DFT results

Y4CS2 (Cmmm, No. 65) by PBEsol → bulk modulus 84 GPa
Fe2Sr2OS2H2 (I4/mmm, No. 139) by PBEsol+SOC → density of states within about 0.2 eV of the Fermi level 0.479 states/eV per atom, largest spin moment on one atom 3.355 μB, largest orbital moment on one atom, in size 0.053 μB
LaPt (P63/mmc) by WC → density of states within about 0.2 eV of the Fermi level 0.556 states/eV per atom, mean Fermi velocity 5.355 10⁵ m/s
Lu2SiSe (P4/mmm) by PBEsol → phonon-limited resistivity at 300 K 16.9 μΩ cm